compound & space group & method & result \\
\hline
RbKCdO2 & I4mm, tetragonal & DFT-r2SCAN & E_above_hull 61 meV per atom; E_coh 2.88 eV atom⁻¹; mass density 3.91 g/cm³ \\
SrMg11Ni & C2/m, monoclinic & DFT-r2SCAN & average volume per atom 23.1 Å3/atom \\